SnCa4Se4S in C2/m by DFT-r2SCAN → ΔHf -1.94 eV/atom
Ti3N4 in P-3m1 by DFT-r2SCAN → volumetric mass density 4.97 g/cm3, atomisation energy per atom 6.24 eV/atom, Fermi-level density of states 0.322 per eV per atom